First-principles data

We ran r²SCAN+rVV10 on the etch step (*O)2SiF2 + CF3(g) → (*O)SiF2• + *OCF3 (CF3• breaking the Si-O back bond, from the O side) on amorphous SiO2 with 4.1 F per nm² (at a site with one Si that starts bonded to F at 1.56, F at 1.58, O at 1.60 and O at 1.61 Å, whose 1.61 Å bond breaks, 1.45 nm² cell) (remark: one patch of a glass that a learned potential made; one site of one small amorphous model; the surface is metastable, as it has a lower form) and found that its O-C distance at the transition state (a bond that the reaction forms) is 1.65 Å, its silicon–oxygen separation in the transition state for the bond that breaks is 1.82 Å and its lower limit of the transition-state imaginary vibrational frequency is 563 cm⁻¹.